DFT results

According to PET-MAD-S 1.6 (machine-learned potential), titanium-site magnesium (Mg_{Ti}) in B11 AuTi (space group P4/nmm) (substitution level 1/16) has a substitutional energy of 0.78 eV.
According to r²SCAN+rVV10, tin-site antimony (Sb_{Sn}) (6-fold site) in Sn2Mn2Cu (space group P2/c) (substitution level 1/12) (remark: doubtful: it includes the strain energy of another functional's geometry) has a substitutional energy of -0.10 eV.
At the DFT-PBEsol level, Cd substituting for Zn in MgAuZn2 (space group I4/mmm) (1 in 16) shows a substitutional energy of 0.21 eV.
According to DFT-HSE06, zinc-site indium (In_{Zn}) (site 4 of 5) in Zn5MgS4Se2 (space group Cm) (substitution level 1/10) (remark: doubtful: it includes the strain energy of another functional's geometry) has a substitutional energy of 2.06 eV.
At the r²SCAN+D3(BJ)-ATM level, tellurium-site chlorine (Cl_{Te}) (next to 3 Na, 1 Sr and 2 Th) in ThSrNa2Te4 (space group P2/m) (substitution level 1/16) (remark: doubtful: it includes the strain energy of another functional's geometry) shows a substitutional energy of -0.46 eV.
According to PET-OMat-S (machine-learned potential), Pb substituting for In in K2NaInBr4 (space group P2/m) (1 in 4) has a substitutional energy of 0.80 eV.
At the DFT-PBEsol level, Zn substituting for In (site 3 of 5) in In5AlN5As (space group P1) (1 in 10) shows a substitutional energy of 0.44 eV.
At the DFT-r2SCAN level, calcium-site sodium (Na_{Ca}) in CaSr3F8 (space group I4/mmm) (substitution level 1/4) shows a substitutional energy of 7.64 eV.